Calculated properties

* orthorhombic Zr3AlSi5 (No. 63): r2SCAN bulk modulus 127 GPa